Relaxed structures from a DFT study of these cases:
- C on O's site with added H near the interface of amorphous Al2O3 on bixbyite In2O3(001)
- C on O's site near the interface of amorphous Al2O3 on bixbyite In2O3(001)

They can include metastable forms and reference structures, such as a clean host or a free molecule. Learned potentials proposed many of the starting structures, and made any amorphous part.

A periodic cell (Al44CHIn48O137, charge +4, net moment 1 μB), relaxed in r2SCAN:
231
Lattice="10.1571 0 0 0 10.1571 0 0 0 26.5713" pbc="T T T"
O 6.726 4.136 0.062
O 2.151 4.555 0.177
O 3.921 9.35 0.315
In 0.206 4.957 1.006
In 2.656 7.734 0.979
In 0.237 9.805 1.071
In 7.977 2.722 1.164
In 2.775 2.771 1.182
In 5.32 5.405 1.172
In 7.645 7.72 1.183
In 5.283 0.501 1.288
O 9.341 1.233 2.069
O 1.236 6.416 2.121
O 6.346 9.077 2.135
O 4.277 3.979 2.201
O 4.018 6.752 2.31
O 1.741 9.138 2.414
O 3.688 1.301 2.543
O 8.841 4.157 2.474
O 6.778 6.29 2.496
O 9.11 8.649 2.47
O 6.547 1.721 2.582
O 1.431 3.621 2.598
In 7.859 0.111 3.317
In 2.705 5.213 3.293
In 0.51 7.737 3.646
In 5.529 7.716 3.643
In 4.959 2.645 3.746
In 10.039 2.68 3.652
In 2.688 0.132 3.983
In 7.815 5.204 4.021
O 8.785 1.258 4.843
O 1.382 1.696 4.807
O 6.474 3.658 4.803
O 9.129 6.787 4.774
O 4.029 8.691 4.752
O 6.811 9.172 4.832
O 3.69 4.121 4.89
O 1.768 6.332 4.862
O 9.242 4.009 5.237
O 6.334 6.418 5.223
O 1.282 9.091 5.209
O 4.128 1.315 5.271
In 0.18 0.483 6.186
In 2.713 2.691 6.192
In 7.812 2.674 6.179
In 5.243 4.883 6.21
In 0.189 5.562 6.172
In 2.698 7.756 6.197
In 7.773 7.761 6.159
In 5.255 9.933 6.168
O 9.198 9.107 7.138
O 6.366 1.329 7.154
O 1.292 4.036 7.186
O 4.124 6.415 7.235
O 6.812 4.084 7.522
O 8.762 6.343 7.506
O 1.742 1.274 7.559
O 9.129 1.71 7.626
O 1.369 6.799 7.639
O 6.438 8.724 7.611
O 3.671 9.192 7.553
O 4.036 3.643 7.675
In 7.774 0.145 8.347
In 2.695 5.231 8.398
In 5.583 2.628 8.692
In 0.514 2.694 8.703
In 4.883 7.802 8.724
In 9.956 7.778 8.675
In 7.802 5.212 8.993
In 2.709 0.175 9.069
O 9.13 3.655 9.838
O 6.417 6.773 9.791
O 1.32 8.777 9.816
O 8.728 9.204 9.901
O 6.798 1.211 9.952
O 4.045 1.724 9.965
O 1.728 4.146 9.967
O 3.628 6.38 10.051
O 6.382 3.968 10.224
O 1.275 1.378 10.325
O 9.173 6.438 10.277
O 4.103 9.119 10.365
In 5.25 5.451 11.067
In 7.787 2.687 11.207
In 0.122 4.898 11.219
In 2.575 7.829 11.225
In 7.741 7.776 11.183
In 0.127 10.007 11.21
In 5.215 0.501 11.317
In 2.677 2.71 11.286
O 4.077 4.149 12.223
O 9.221 1.423 12.322
O 1.154 6.434 12.325
O 6.351 9.102 12.319
O 6.686 6.249 12.492
O 8.697 4.17 12.592
O 9.086 8.784 12.582
O 1.692 9.253 12.609
O 6.412 1.801 12.658
O 1.309 3.618 12.712
O 3.582 1.402 12.911
O 3.645 7.093 13.037
In 7.784 0.18 13.291
In 2.503 5.192 13.461
In 5.583 7.462 13.736
In 4.926 2.861 13.82
H 3.117 7.416 13.809
In 0.389 7.825 13.838
In 9.869 2.856 13.864
In 7.894 5.348 14.139
In 2.226 0.433 14.186
O 8.702 7.214 14.765
O 3.787 4.392 14.858
O 8.507 1.082 15.14
O 6.76 3.596 15.055
O 1.95 6.747 15.076
O 0.86 1.744 15.187
C 5.45 9.043 15.161
O 0.853 9.344 15.207
O 9.373 4.329 15.307
O 6.196 6.118 15.297
O 5.545 1.48 15.354
O 6.716 9.265 15.374
Al 7.142 2.009 15.791
Al 9.978 0.321 16.127
Al 7.969 8.106 16.068
O 3.057 1.051 16.23
Al 4.635 0.354 16.302
Al 6.147 4.71 16.319
O 1.597 4.002 16.453
Al 3.205 4.756 16.467
Al 1.76 2.183 16.795
Al 10.131 4.772 16.816
Al 1.687 7.148 16.788
O 9.087 9.113 16.977
O 4.724 4.01 17.176
O 0.075 6.505 17.227
O 7.556 4.856 17.443
O 7.01 7.605 17.417
O 7.296 2.085 17.54
O 0.501 1.165 17.602
O 2.973 6.123 17.586
O 5.482 10.011 17.717
O 1.452 8.528 17.896
O 9.795 3.93 18.416
Al 9.845 8.174 18.388
O 2.439 2.868 18.484
Al 7.532 6.295 18.471
Al 8.025 3.396 18.553
Al 5.864 8.376 18.634
Al 4.181 3.233 18.681
Al 6.522 0.885 18.765
O 4.136 8.098 18.94
Al 0.724 0.759 19.337
Al 2.557 8.771 19.262
O 5.008 1.854 19.425
Al 3.605 6.373 19.402
O 6.091 6.601 19.393
Al 1.111 3.609 19.521
O 8.843 6.983 19.473
O 6.873 9.467 19.613
O 2.438 0.3 19.719
O 6.88 3.994 19.735
O 4.21 4.632 19.708
O 9.773 9.539 19.653
O 7.741 1.577 19.966
O 2.07 7.281 20.089
O 0.309 2.212 20.277
O 1.847 4.779 20.621
Al 5.898 5.351 20.666
Al 8.263 9.886 20.698
Al 3.946 1.02 20.806
Al 6.504 2.624 20.948
O 4.306 6.367 21.214
Al 8.492 6.827 21.29
O 3.091 2.455 21.517
Al 3.629 4.248 21.535
Al 1.504 6.344 21.49
O 5.59 1.223 21.725
Al 9.336 2.337 21.716
O 5.427 3.963 21.804
O 7.21 5.771 21.809
O 7.905 8.432 21.814
O 3.719 9.51 21.751
O 9.969 6.145 21.995
O 9.142 0.592 22.054
O 7.802 3.055 22.084
Al 3.977 7.762 22.231
O 0.236 3.422 22.651
O 2.327 7.344 22.742
O 1.474 0.937 22.953
Al 1.92 2.806 22.959
Al 6.866 4.242 23.13
O 2.822 4.476 23.093
Al 2.917 10.14 23.202
Al 10.143 0.059 23.427
Al 9.902 4.987 23.442
Al 7.002 8.345 23.371
Al 5.731 1.17 23.474
O 5.251 7.843 23.487
O 0.074 8.546 23.95
O 6.925 10.046 24.009
O 4.111 0.888 24.114
O 6.196 2.72 24.127
O 8.343 4.702 24.17
O 5.936 5.355 24.27
O 0.887 5.824 24.52
O 7.894 7.328 24.467
Al 1.731 7.612 24.508
O 2.543 9.244 24.616
O 1.776 2.991 24.722
O 9.505 1.052 24.803
Al 4.943 6.686 24.888
Al 2.502 4.79 24.974
O 3.211 6.67 25.246
Al 7.925 0.41 25.407
Al 7.447 5.695 25.404
Al 9.409 7.771 25.408
Al 0.526 2.174 25.62
O 4.319 4.381 25.613
Al 5.565 3.006 25.743
Al 3.254 0.377 25.753
O 6.048 6.816 26.321
O 0.905 8.008 26.286
O 8.594 9.182 26.327
O 6.883 1.385 26.411
O 4.288 1.876 26.469
O 1.631 1.059 26.556
O 9.69 3.227 26.559
O 8.821 6.335 26.554

A periodic cell (Al44CHIn48O137, net moment 1 μB), relaxed in r2SCAN:
231
Lattice="10.1571 0 0 0 10.1571 0 0 0 26.5713" pbc="T T T"
O 1.582 1.076 0.001
O 6.591 4.053 0.085
O 1.96 4.523 0.193
O 3.883 9.418 0.325
In 2.661 7.722 0.918
In 0.102 4.95 1.018
In 7.891 2.683 1.125
In 7.597 7.716 1.136
In 0.212 9.787 1.064
In 5.278 0.538 1.245
In 2.721 2.803 1.178
In 5.304 5.403 1.175
O 9.319 1.217 2.074
O 1.201 6.415 2.114
O 6.317 9.078 2.119
O 4.219 4.004 2.205
O 4.002 6.767 2.297
O 1.732 9.133 2.393
O 3.667 1.329 2.516
O 8.775 4.129 2.458
O 6.769 6.295 2.486
O 9.077 8.628 2.452
O 6.513 1.721 2.609
O 1.394 3.621 2.635
In 7.84 0.106 3.304
In 2.668 5.229 3.284
In 10.005 2.666 3.645
In 0.503 7.745 3.629
In 5.524 7.73 3.635
In 4.933 2.668 3.736
In 2.68 0.146 3.954
In 7.812 5.218 4.018
O 4.03 8.723 4.721
O 8.77 1.26 4.841
O 1.378 1.704 4.8
O 6.466 3.673 4.798
O 9.128 6.798 4.774
O 6.813 9.178 4.831
O 3.681 4.141 4.879
O 1.76 6.35 4.855
O 9.24 4.026 5.226
O 6.35 6.436 5.208
O 1.277 9.106 5.183
O 4.124 1.331 5.253
In 0.189 0.499 6.187
In 2.718 2.707 6.193
In 7.812 2.694 6.185
In 5.253 4.902 6.202
In 0.19 5.579 6.184
In 2.71 7.783 6.176
In 7.788 7.775 6.178
In 5.264 9.967 6.171
O 9.224 9.121 7.148
O 6.378 1.362 7.154
O 1.304 4.055 7.183
O 4.148 6.455 7.17
O 1.749 1.288 7.55
O 6.849 4.133 7.527
O 8.783 6.367 7.528
O 3.687 9.21 7.517
O 9.148 1.739 7.613
O 4.063 3.681 7.642
O 1.389 6.825 7.613
O 6.46 8.758 7.602
In 7.803 0.171 8.36
In 2.731 5.268 8.383
In 0.53 2.713 8.721
In 5.635 2.719 8.717
In 4.917 7.806 8.714
In 10.016 7.799 8.71
In 2.728 0.183 9.062
In 7.837 5.24 9.053
O 4.087 1.751 9.847
O 6.486 6.831 9.805
O 6.877 1.296 9.927
O 9.178 3.675 9.876
O 1.751 4.189 9.95
O 1.384 8.776 9.867
O 8.785 9.233 9.912
O 3.69 6.398 9.95
O 1.308 1.399 10.326
O 6.432 4.054 10.288
O 9.28 6.444 10.297
O 4.14 9.167 10.301
In 5.294 0.542 11.229
In 2.754 2.783 11.209
In 5.314 5.619 11.202
In 7.843 7.783 11.218
In 7.854 2.722 11.273
In 0.204 4.909 11.297
In 2.731 7.834 11.266
In 0.158 10.024 11.253
O 4.192 4.116 12.151
O 6.37 9.117 12.17
O 9.269 1.386 12.42
O 1.315 6.46 12.357
O 6.926 6.312 12.55
O 3.728 1.45 12.628
O 1.678 9.238 12.638
O 6.504 1.788 12.656
O 8.826 4.13 12.655
O 4.094 6.938 12.711
O 9.173 8.763 12.658
O 1.444 3.642 12.763
In 7.759 0.115 13.376
In 2.79 5.294 13.408
In 4.997 2.818 13.767
In 5.747 7.643 13.751
In 10.04 2.792 13.929
In 0.546 7.776 13.856
In 2.586 0.404 13.954
In 7.973 5.305 14.183
O 3.905 4.276 14.835
O 6.93 8.976 14.847
O 8.996 7.047 14.861
H 3.739 8.376 14.955
O 6.683 3.518 15.09
O 5.474 1.217 15.25
O 8.538 1.193 15.243
O 1.05 1.393 15.22
O 6.22 6.151 15.236
O 2.135 6.197 15.295
O 9.389 4.197 15.38
C 3.187 9.183 15.475
O 1.778 8.717 15.615
Al 7.004 1.908 15.806
Al 8.02 8.114 15.898
Al 9.918 0.5 16.218
Al 5.998 4.725 16.231
Al 3.099 4.929 16.314
Al 4.39 0.358 16.397
O 1.603 3.923 16.5
Al 0.055 4.808 16.806
Al 1.781 7.262 16.791
O 9.27 9.097 16.756
O 3.479 1.708 17.033
Al 1.818 2.238 17.033
O 4.628 4.179 17.186
O 0.149 6.536 17.253
O 7.456 4.878 17.355
O 7.143 7.69 17.361
O 7.224 2.056 17.558
O 5.569 9.953 17.559
O 0.474 1.216 17.675
O 2.991 6.191 17.655
O 1.408 8.528 18.09
Al 9.832 8.142 18.346
Al 7.947 3.476 18.41
O 9.711 4 18.419
Al 7.496 6.314 18.374
Al 4.018 3.097 18.495
Al 5.834 8.375 18.499
O 2.235 2.94 18.715
Al 6.44 0.834 18.762
O 4.141 8.173 18.978
O 5.966 6.5 19.195
Al 3.714 6.358 19.348
Al 0.655 0.747 19.405
O 4.948 1.805 19.438
O 8.785 6.964 19.438
Al 2.551 8.756 19.384
Al 0.944 3.666 19.628
O 6.771 9.386 19.595
O 9.646 9.54 19.611
O 6.868 3.902 19.698
O 4.153 4.523 19.69
O 2.358 0.295 19.82
O 7.626 1.425 20.037
O 2.156 7.248 20.19
O 0.163 2.209 20.304
Al 5.866 5.252 20.559
O 1.761 4.754 20.739
Al 8.149 9.862 20.685
Al 3.906 1.012 20.817
Al 6.447 2.557 20.921
O 4.366 6.331 21.178
Al 8.463 6.818 21.248
Al 3.595 4.201 21.492
Al 1.512 6.336 21.538
O 3.059 2.418 21.569
O 7.219 5.699 21.659
O 5.527 1.192 21.764
Al 9.275 2.279 21.762
O 5.41 3.918 21.776
O 7.816 8.395 21.809
O 3.693 9.467 21.762
O 9.95 6.177 21.994
O 9.106 0.526 22.069
O 7.74 2.982 22.093
Al 3.991 7.707 22.213
O 0.197 3.387 22.663
O 2.358 7.306 22.798
O 1.445 0.914 22.944
Al 1.899 2.796 22.962
Al 6.862 4.239 23.07
O 2.818 4.453 23.107
Al 2.897 10.117 23.202
Al 10.132 0.023 23.422
Al 9.908 4.982 23.411
Al 6.904 8.298 23.376
Al 5.695 1.171 23.506
O 5.184 7.764 23.523
O 0.086 8.513 23.933
O 6.871 10.016 24.012
O 4.069 0.884 24.122
O 8.372 4.677 24.131
O 6.068 5.402 24.139
O 6.129 2.729 24.157
O 7.922 7.351 24.427
O 0.873 5.821 24.509
Al 1.729 7.635 24.526
O 2.471 9.292 24.643
O 1.732 2.966 24.727
O 9.478 1.006 24.799
Al 4.832 6.378 24.915
Al 2.426 4.764 25.035
Al 7.448 5.756 25.273
Al 7.905 0.333 25.399
O 3.134 6.78 25.374
Al 9.418 7.744 25.39
Al 0.464 2.167 25.625
Al 5.331 3.234 25.635
O 4.214 4.608 25.585
Al 3.21 0.422 25.751
O 6.039 6.755 26.277
O 0.862 8.015 26.298
O 8.594 9.122 26.308
O 4.238 1.962 26.427
O 6.923 1.192 26.508
O 9.59 3.192 26.544
O 8.789 6.311 26.517

A periodic cell (Al44CHIn48O137, charge +2, net moment 1 μB), relaxed in r2SCAN:
231
Lattice="10.1571 0 0 0 10.1571 0 0 0 26.5713" pbc="T T T"
O 6.538 4.09 0.065
O 1.98 4.529 0.288
O 3.895 9.48 0.328
In 2.685 7.789 0.948
In 0.219 9.844 1.05
In 7.891 2.721 1.092
In 0.095 4.981 1.073
In 7.612 7.77 1.133
In 5.304 0.586 1.23
In 2.72 2.794 1.232
In 5.354 5.45 1.243
O 9.324 1.262 2.058
O 1.212 6.459 2.121
O 6.321 9.116 2.114
O 4.225 4.041 2.205
O 4.016 6.806 2.322
O 9.085 8.679 2.449
O 1.731 9.188 2.39
O 3.681 1.348 2.526
O 8.753 4.151 2.458
O 6.802 6.354 2.505
O 6.522 1.764 2.593
O 1.386 3.648 2.673
In 7.837 0.142 3.294
In 2.67 5.261 3.289
In 0.492 7.78 3.626
In 5.529 7.777 3.644
In 4.936 2.691 3.738
In 9.988 2.687 3.653
In 2.676 0.171 3.964
In 7.805 5.241 4.031
O 4.018 8.746 4.734
O 8.756 1.283 4.838
O 1.362 1.716 4.805
O 6.457 3.696 4.799
O 9.12 6.825 4.773
O 6.805 9.211 4.83
O 3.672 4.157 4.878
O 1.745 6.372 4.857
O 9.221 4.045 5.232
O 6.334 6.457 5.212
O 1.265 9.125 5.183
O 4.114 1.354 5.256
In 0.168 0.509 6.181
In 2.699 2.724 6.183
In 7.793 2.71 6.185
In 5.234 4.918 6.196
In 0.172 5.602 6.178
In 2.687 7.797 6.174
In 7.769 7.794 6.17
In 5.242 9.981 6.17
O 9.202 9.133 7.139
O 6.354 1.374 7.152
O 1.28 4.067 7.168
O 4.118 6.462 7.158
O 6.814 4.137 7.523
O 8.751 6.377 7.524
O 3.657 9.22 7.523
O 1.729 1.299 7.553
O 9.124 1.741 7.609
O 4.035 3.686 7.641
O 1.357 6.842 7.618
O 6.427 8.764 7.598
In 7.771 0.177 8.342
In 2.7 5.271 8.366
In 0.509 2.72 8.701
In 5.592 2.718 8.71
In 4.877 7.809 8.7
In 9.971 7.804 8.706
In 7.793 5.249 9.037
In 2.692 0.183 9.061
O 9.14 3.675 9.835
O 6.43 6.83 9.8
O 6.82 1.282 9.919
O 4.05 1.744 9.869
O 1.728 4.172 9.929
O 3.648 6.401 9.921
O 1.343 8.776 9.882
O 8.731 9.228 9.885
O 1.269 1.393 10.329
O 6.389 4.061 10.269
O 9.214 6.454 10.296
O 4.101 9.169 10.306
In 5.245 0.542 11.249
In 7.801 2.708 11.22
In 2.715 2.755 11.217
In 0.163 4.914 11.233
In 5.259 5.609 11.197
In 7.739 7.791 11.202
In 0.108 10.019 11.229
In 2.708 7.831 11.256
O 4.164 4.066 12.136
O 6.297 9.13 12.217
O 1.289 6.45 12.305
O 9.196 1.364 12.366
O 6.458 1.808 12.646
O 8.769 4.118 12.571
O 6.823 6.324 12.581
O 4.07 6.863 12.638
O 9.067 8.766 12.564
O 3.668 1.418 12.706
O 1.398 3.682 12.696
O 1.623 9.219 12.688
In 2.754 5.283 13.348
In 7.693 0.117 13.401
In 0.384 7.78 13.691
In 4.95 2.791 13.778
In 10.006 2.785 13.789
In 5.668 7.68 13.836
In 2.653 0.286 14.076
In 7.846 5.204 14.11
H 3.177 7.783 14.531
O 9.076 6.739 14.709
O 3.844 4.287 14.789
C 3.672 8.693 14.86
O 7.114 8.864 14.878
O 1.094 1.434 14.993
O 6.607 3.557 15.091
O 5.659 1.125 15.244
O 8.544 1.241 15.182
O 9.277 4.014 15.325
O 2.125 6.286 15.339
O 6.222 6.212 15.361
O 9.957 9.006 15.535
Al 8.418 8.042 15.685
Al 7.081 1.984 15.798
Al 10.004 0.537 15.907
O 4.002 8.656 16.148
Al 3.077 4.842 16.288
Al 6.028 4.764 16.297
Al 4.695 0.162 16.364
O 3.308 1.19 16.449
O 1.592 3.814 16.367
Al 10.156 4.615 16.698
Al 1.892 2.097 16.826
Al 1.696 6.985 16.916
O 4.63 4.052 17.125
O 0.126 6.28 17.289
O 7.501 4.906 17.38
O 8.248 7.881 17.443
O 0.491 1.095 17.482
O 7.215 2.06 17.56
O 2.879 5.954 17.742
O 5.726 9.817 17.674
O 1.329 8.402 17.956
O 9.729 3.823 18.305
Al 7.755 6.397 18.309
Al 7.954 3.462 18.414
O 2.389 2.797 18.5
Al 9.801 7.925 18.506
Al 4.133 3.183 18.576
Al 6.499 0.825 18.81
Al 5.673 8.375 18.831
O 3.991 8.034 19.038
O 6.219 6.67 19.084
Al 0.622 0.701 19.253
O 4.926 1.749 19.342
Al 1.04 3.588 19.403
Al 2.431 8.699 19.365
Al 3.258 6.17 19.497
O 9.612 9.491 19.521
O 8.944 6.767 19.605
O 2.307 0.248 19.724
O 6.848 3.909 19.68
O 4.261 4.546 19.687
O 6.671 9.425 19.823
O 7.701 1.455 20.032
O 0.253 2.178 20.188
O 1.849 4.88 20.274
O 1.943 7.296 20.294
Al 5.913 5.353 20.499
Al 8.193 9.816 20.737
Al 3.913 0.994 20.777
Al 6.496 2.604 20.946
O 4.34 6.378 21.107
Al 3.709 4.163 21.445
Al 8.577 6.74 21.366
O 3.082 2.448 21.505
Al 9.283 2.276 21.621
O 5.531 1.258 21.725
O 7.229 5.709 21.671
Al 1.627 6.141 21.705
O 3.703 9.519 21.739
O 5.449 3.97 21.78
O 7.934 8.352 21.847
O 9.174 0.532 22.018
O 7.78 3.001 22.085
O 10.041 6.07 22.097
Al 4.005 7.749 22.2
O 0.172 3.382 22.543
O 2.538 4.673 22.68
O 1.485 0.978 22.945
Al 1.844 2.847 22.851
O 2.42 7.344 22.853
Al 6.91 4.268 23.081
Al 2.928 0.008 23.201
Al 0.013 0.069 23.417
Al 6.947 8.302 23.38
Al 5.731 1.202 23.479
Al 9.961 4.916 23.49
O 5.217 7.783 23.488
O 0.118 8.559 23.941
O 6.914 10.044 23.969
O 4.106 0.937 24.104
O 6.157 2.76 24.133
O 6.112 5.438 24.143
O 8.401 4.668 24.171
O 7.952 7.362 24.446
O 1.691 3.164 24.615
O 0.884 5.859 24.584
Al 1.762 7.711 24.551
O 2.504 9.356 24.648
O 9.507 1.069 24.774
Al 4.835 6.385 24.9
Al 2.361 4.889 25.191
O 4.137 4.605 25.328
Al 7.466 5.774 25.299
Al 7.937 0.376 25.372
O 3.141 6.821 25.445
Al 9.447 7.774 25.398
Al 0.493 2.258 25.581
Al 5.295 3.284 25.576
Al 3.243 0.484 25.747
O 6.022 6.762 26.284
O 0.885 8.082 26.31
O 8.614 9.165 26.293
O 4.242 2.022 26.418
O 1.614 1.175 26.519
O 6.943 1.222 26.483
O 9.61 3.255 26.53
O 8.8 6.347 26.544

A periodic cell (Al44CHIn48O137, charge +2, net moment 1 μB), relaxed in r2SCAN:
231
Lattice="10.1571 0 0 0 10.1571 0 0 0 26.5713" pbc="T T T"
O 6.548 4.108 0.046
O 1.982 4.523 0.302
O 3.901 9.48 0.322
In 2.689 7.793 0.956
In 7.897 2.73 1.088
In 0.097 4.985 1.083
In 7.621 7.77 1.14
In 0.223 9.845 1.054
In 5.308 0.587 1.228
In 2.725 2.789 1.246
In 5.359 5.457 1.244
O 9.328 1.269 2.047
O 1.218 6.463 2.118
O 6.328 9.118 2.107
O 4.236 4.039 2.197
O 4.023 6.806 2.321
O 9.094 8.682 2.446
O 1.737 9.191 2.385
O 3.69 1.346 2.522
O 8.757 4.154 2.453
O 6.81 6.353 2.5
O 6.529 1.769 2.583
O 1.389 3.652 2.677
In 7.843 0.147 3.293
In 2.678 5.262 3.292
In 0.499 7.782 3.629
In 5.537 7.778 3.646
In 4.948 2.692 3.737
In 9.995 2.687 3.657
In 2.686 0.17 3.965
In 7.813 5.242 4.033
O 4.024 8.747 4.724
O 8.765 1.284 4.834
O 1.372 1.714 4.8
O 6.47 3.695 4.797
O 9.128 6.824 4.768
O 6.813 9.213 4.821
O 3.683 4.156 4.871
O 1.75 6.371 4.854
O 4.126 1.355 5.247
O 9.231 4.047 5.229
O 6.346 6.457 5.205
O 1.272 9.125 5.177
In 0.179 0.509 6.182
In 2.711 2.721 6.179
In 7.804 2.712 6.188
In 5.246 4.917 6.193
In 0.181 5.602 6.179
In 2.693 7.798 6.171
In 7.781 7.796 6.164
In 5.253 9.985 6.164
O 4.128 6.462 7.139
O 9.213 9.132 7.139
O 6.365 1.376 7.152
O 1.291 4.065 7.168
O 1.743 1.299 7.548
O 6.825 4.142 7.524
O 8.76 6.377 7.52
O 3.67 9.22 7.506
O 9.137 1.741 7.606
O 4.047 3.68 7.635
O 1.365 6.842 7.618
O 6.441 8.764 7.584
In 7.781 0.176 8.338
In 2.712 5.266 8.352
In 0.523 2.72 8.698
In 5.609 2.725 8.71
In 4.899 7.805 8.681
In 9.969 7.799 8.708
In 2.716 0.182 9.048
In 7.805 5.259 9.039
O 9.16 3.685 9.831
O 6.455 6.847 9.809
O 6.847 1.291 9.919
O 4.078 1.741 9.879
O 1.752 4.177 9.949
O 3.674 6.382 9.889
O 1.346 8.777 9.879
O 8.719 9.222 9.892
O 1.292 1.389 10.323
O 6.406 4.07 10.279
O 9.213 6.467 10.314
O 4.124 9.167 10.278
In 5.29 0.523 11.239
In 2.741 2.739 11.205
In 7.831 2.717 11.216
In 0.178 4.929 11.227
In 5.292 5.635 11.192
In 2.725 7.813 11.202
In 0.101 10.026 11.191
In 7.732 7.796 11.253
O 4.209 4.054 12.159
O 6.277 9.124 12.269
O 9.246 1.367 12.386
O 1.283 6.443 12.353
O 8.806 4.138 12.572
O 4.059 6.867 12.562
O 9.109 8.787 12.569
O 3.758 1.417 12.743
O 6.518 1.827 12.657
O 1.462 3.644 12.732
O 6.779 6.354 12.651
O 1.692 9.211 12.672
In 2.808 5.284 13.248
In 7.712 0.111 13.404
In 0.444 7.844 13.725
In 10.024 2.793 13.786
In 5.024 2.866 13.759
In 2.549 0.354 13.957
In 5.539 7.676 13.967
In 7.9 5.263 14.092
O 9.134 6.784 14.693
O 3.899 4.613 14.849
O 7.108 8.92 14.899
O 6.641 3.642 15.089
O 5.664 1.265 15.234
O 8.608 1.308 15.186
O 1.225 1.46 15.175
O 9.316 4.013 15.323
O 2.429 7.446 15.298
C 3.744 8.078 15.388
O 6.422 6.313 15.492
O 9.934 9.057 15.572
O 3.491 9.501 15.573
Al 8.399 8.05 15.674
Al 7.137 2.059 15.772
Al 10.023 0.569 15.968
O 1.668 3.897 16.339
Al 6.125 4.835 16.334
Al 4.649 0.44 16.38
H 4.16 7.753 16.351
Al 3.242 4.728 16.456
Al 0.028 4.62 16.688
O 3.587 1.707 16.942
Al 1.883 2.167 16.904
Al 1.709 7.167 16.937
O 0.233 6.292 17.088
O 4.752 4.095 17.193
O 7.584 4.91 17.409
O 7.223 2.054 17.546
O 8.29 7.912 17.453
O 0.504 1.125 17.55
O 2.9 6.033 17.637
O 5.622 9.808 17.598
O 1.28 8.458 18.071
O 9.734 3.849 18.296
Al 7.782 6.424 18.303
Al 7.962 3.454 18.426
Al 4.077 3.002 18.475
O 2.273 2.899 18.574
Al 9.741 8.086 18.578
Al 6.481 0.802 18.77
Al 5.643 8.365 18.774
O 3.953 8.061 18.948
O 6.209 6.666 19.018
Al 0.628 0.769 19.323
O 4.949 1.714 19.398
Al 2.441 8.738 19.447
Al 0.96 3.654 19.461
Al 3.214 6.126 19.481
O 4.193 4.467 19.64
O 8.973 6.813 19.6
O 9.587 9.583 19.585
O 6.842 3.898 19.67
O 6.682 9.4 19.731
O 2.308 0.294 19.766
O 7.657 1.435 20.021
O 0.2 2.234 20.243
O 1.779 4.972 20.238
O 1.992 7.33 20.351
Al 5.897 5.333 20.453
Al 3.937 0.981 20.816
Al 8.139 9.864 20.757
Al 6.479 2.586 20.928
O 4.358 6.378 21.036
Al 3.715 4.117 21.408
Al 8.561 6.762 21.367
O 3.088 2.421 21.529
O 7.215 5.718 21.625
Al 9.278 2.293 21.7
Al 1.621 6.149 21.725
O 3.695 9.496 21.728
O 5.55 1.228 21.752
O 5.444 3.963 21.755
O 7.893 8.374 21.835
O 9.139 0.55 22.056
O 7.762 3.013 22.072
O 10.025 6.085 22.104
Al 4.007 7.718 22.178
O 0.173 3.392 22.599
O 2.536 4.662 22.617
O 1.478 0.967 22.938
Al 1.857 2.847 22.867
O 2.438 7.326 22.878
Al 6.889 4.276 23.067
Al 2.92 10.144 23.203
Al 0.008 0.063 23.43
Al 6.932 8.309 23.389
Al 5.731 1.198 23.504
Al 9.943 4.936 23.504
O 5.206 7.786 23.475
O 0.113 8.549 23.935
O 6.911 10.044 23.988
O 4.1 0.921 24.099
O 6.141 2.772 24.125
O 6.098 5.453 24.12
O 8.379 4.675 24.161
O 7.947 7.362 24.436
O 1.732 3.152 24.628
O 0.898 5.842 24.58
Al 1.761 7.707 24.57
O 2.489 9.356 24.657
O 9.516 1.072 24.785
Al 4.826 6.388 24.901
Al 2.365 4.885 25.217
O 4.138 4.61 25.324
Al 7.448 5.772 25.3
Al 7.942 0.382 25.383
Al 9.436 7.778 25.4
O 3.138 6.82 25.463
Al 0.507 2.264 25.588
Al 5.295 3.288 25.58
Al 3.242 0.487 25.75
O 6.018 6.764 26.275
O 0.878 8.073 26.306
O 8.612 9.168 26.294
O 4.243 2.024 26.412
O 1.617 1.175 26.526
O 6.941 1.241 26.473
O 9.615 3.27 26.515
O 8.795 6.349 26.535
